Computed values

We ran GGA-PBEsol on monoclinic LaYTa₂O₈ [P2, no. 3] (+1% equibiaxial strain in (010)) and found that its elastic strain energy is 2.297 meV per atom and its mean in-plane stress σ∥ (positive = tensile) is 3.041 GPa.

When rhombohedral KNaNb₂O₆ [R3m, no. 160] (applied [0001]–[11̄00] shear of +2.4%) is calculated with MACE-MPA-0 (machine-learned potential), the elastic strain energy is 0.107 meV per atom and the stress in shear is 0.220 GPa.

We ran r²SCAN on anhydrite (CaSO4) [Cmcm] (-0.8% uniaxial strain along [100]) and found that its elastic strain energy is 0.505 meV per atom and its uniaxial normal stress (compression negative) is -1.133 GPa.

We ran MACE-MPA-0 (machine-learned potential) on a two-dimensional (2D) nanosheet of CoCl₂ (uniaxial strain of +2% in the sheet plane, transverse to the shortest primitive vector, no Poisson relaxation) and found that its elastic strain energy is 1.872 meV per atom and its uniaxial stress as force per unit width (positive for tension) is 0.821 N/m.

When tetragonal Ba₂Cd₂BiAsF₂ [P4mm, no. 99] (+1% equibiaxial strain in (001)) is calculated with PET-MAD-S 1.6+D3(BJ) (machine-learned potential), the elastic strain energy is 0.971 meV per atom and the mean in-plane stress σ∥ (positive = tensile) is 0.604 GPa.

When tetragonal Pb₆SnSe₇ [I4/mmm, no. 139] (under uniaxial strain of +1% in the [001] direction) is calculated with MACE-MPA-0 (machine-learned potential), the elastic strain energy is 0.845 meV per atom and the uniaxial normal stress (compression negative) is 0.887 GPa.

When BaPbSn2O6 [P4/mmm] (+3.6% shear strain between [110] and [001]) is calculated with PET-OMAD-S (machine-learned potential), the elastic strain energy is 4.512 meV per atom and the stress in shear is 2.900 GPa.

We ran MACE-MPA-0 (machine-learned potential) on orthorhombic Nb₂MnSi₆ [C222, no. 21] (+2% equibiaxial strain in (001)) and found that its elastic strain energy is 9.808 meV per atom and its mean in-plane stress σ∥ (positive = tensile) is 5.413 GPa.

When tetragonal perovskite KNbO₃ (under uniaxial strain of +1.6% in the [100] direction) is calculated with r2SCAN+D3(BJ), the elastic strain energy is 3.433 meV per atom and the uniaxial normal stress (compression negative) is 5.333 GPa.

When tetragonal In₆P₃As₂Sb [P4̄m2, no. 115] (under uniaxial strain of -2.4% in the [110] direction) is calculated with GGA-PBEsol, the elastic strain energy is 2.330 meV per atom and the uniaxial normal stress (compression negative) is -1.109 GPa.

When monoclinic CdSnO₃ [C2/m, no. 12] (under uniaxial strain of -2.4% in the [010] direction) is calculated with r²SCAN, the elastic strain energy is 5.155 meV per atom and the uniaxial normal stress (compression negative) is -4.877 GPa.

We ran PET-OMAD-S+D3(BJ) (machine-learned potential) on Mg2SnSiN4 [I-4] (+1% biaxial strain in the (001) plane) and found that its elastic strain energy is 0.736 meV per atom and its mean in-plane stress σ∥ (positive = tensile) is 1.059 GPa.

When wurtzite MgTe [P6₃mc, no. 186] (+2% equibiaxial strain in (112̄0)) is calculated with GGA-PBEsol, the elastic strain energy is 4.296 meV per atom and the mean in-plane stress σ∥ (positive = tensile) is 1.063 GPa.

When InS [Pnnm] (+3% shear strain between [100] and [001]) is calculated with MACE-MPA-0 (machine-learned potential) (remark: doubtful: it relaxed to a cell whose proportions differ from the given one's by over 8%), the elastic strain energy is 0.847 meV per atom and the stress in shear is 0.364 GPa.

We ran PET-OMat-S (machine-learned potential) on rhombohedral Co₂Pd₂Mn [R3m, no. 160] (-2.4% equibiaxial strain in (0001)) and found that its elastic strain energy is 13.84 meV per atom and its mean in-plane stress σ∥ (positive = tensile) is -6.746 GPa.

We ran PET-MAD-S 1.6 (machine-learned potential) on L12 LaSn₃ (under uniaxial strain of +1.5% in the [001] direction) and found that its elastic strain energy is 0.890 meV per atom and its uniaxial normal stress (compression negative) is 0.632 GPa.

We ran DFT-LDA on trigonal Hg₆S₂Se₃Te [P3m1, no. 156] (-1% equibiaxial strain in (0001)) and found that its elastic strain energy is 1.503 meV per atom and its mean in-plane stress σ∥ (positive = tensile) is -0.887 GPa.

When rhombohedral Zr₃Te₂S [R32, no. 155] (+0.8% equibiaxial strain in (0001)) is calculated with BLYP, the elastic strain energy is 1.197 meV per atom and the mean in-plane stress σ∥ (positive = tensile) is 1.010 GPa.

We ran MACE-MPA-0 (machine-learned potential) on monoclinic NiPdGeSi [Pm, no. 6] (-2% equibiaxial strain in (100)) and found that its elastic strain energy is 6.861 meV per atom and its mean in-plane stress σ∥ (positive = tensile) is -3.946 GPa.

We ran MACE-MPA-0 (machine-learned potential) on monoclinic Nb₃TiO₈ [C2/m, no. 12] (-4.5% equibiaxial strain in (001)) and found that its elastic strain energy is 35.34 meV per atom and its mean in-plane stress σ∥ (positive = tensile) is -10.83 GPa.

We ran PET-OMat-S (machine-learned potential) on orthorhombic WMoO₆ [Pmm2, no. 25] (+1.2% equibiaxial strain in (001)) and found that its elastic strain energy is 5.638 meV per atom and its mean in-plane stress σ∥ (positive = tensile) is 5.213 GPa.

When rhombohedral MgCdS₂ [R3̄m, no. 166] (under uniaxial strain of -0.8% in the [112̄0] direction) is calculated with GGA-PBE, the elastic strain energy is 0.460 meV per atom and the uniaxial normal stress (compression negative) is -0.857 GPa.

We ran PET-OMAD-S (machine-learned potential) on Ti8C5 [R-3m] (+1.5% biaxial strain in the (0001) plane) and found that its elastic strain energy is 5.541 meV per atom and its mean in-plane stress σ∥ (positive = tensile) is 5.012 GPa.

When trigonal In₃GaSe₂S₂ [P3m1, no. 156] (-4.5% equibiaxial strain in (0001)) is calculated with PET-OMAD-S+D3(BJ) (machine-learned potential), the elastic strain energy is 33.68 meV per atom and the mean in-plane stress σ∥ (positive = tensile) is -5.196 GPa.

We ran GGA-PBE on monoclinic Zn₂GeSiN₄ [P2₁, no. 4] ((001) in-plane biaxial strain of +1%, no out-of-plane cell relaxation) and found that its elastic strain energy is 2.908 meV per atom and its mean in-plane stress σ∥ (positive = tensile) is 4.056 GPa.

We ran RPBE on rhombohedral BaPbOS [R3m, no. 160] (under uniaxial strain of -1% in the [0001] direction) and found that its elastic strain energy is 0.435 meV per atom and its uniaxial normal stress (compression negative) is -0.540 GPa.

When tetragonal HfTiO₄ [I4̄m2, no. 119] ((001) in-plane biaxial strain of +1.5%, no out-of-plane cell relaxation) is calculated with GGA-PBE, the elastic strain energy is 7.332 meV per atom and the mean in-plane stress σ∥ (positive = tensile) is 6.204 GPa.

We ran GGA-PBE on a two-dimensional (2D) nanosheet of GeAsSe (uniaxially strained in-plane by -1%, normal to a shortest lattice vector) and found that its elastic strain energy is 0.400 meV per atom and its uniaxial stress as force per unit width (positive for tension) is -0.243 N/m.

We ran vdW-DF-cx on orthorhombic In₄PAs₃ [Pmm2, no. 25] (+1.2% equibiaxial strain in (001)) and found that its elastic strain energy is 1.660 meV per atom and its mean in-plane stress σ∥ (positive = tensile) is 0.786 GPa.

We ran PET-OMAD-S (machine-learned potential) on rhombohedral In₂PSb [R3m, no. 160] (+0.8% equibiaxial strain in (112̄0)) and found that its elastic strain energy is 1.159 meV per atom and its mean in-plane stress σ∥ (positive = tensile) is 0.749 GPa.

When Cr3Si-type Nb₃Sb ((111) in-plane biaxial strain of +2%, no out-of-plane cell relaxation) is calculated with PET-OMat-S (machine-learned potential), the elastic strain energy is 14.74 meV per atom and the mean in-plane stress σ∥ (positive = tensile) is 6.017 GPa.

When alpha-quartz SiO₂ (-1% equibiaxial strain in (0001)) is calculated with PBE+D3(BJ), the elastic strain energy is 0.848 meV per atom and the mean in-plane stress σ∥ (positive = tensile) is -0.941 GPa.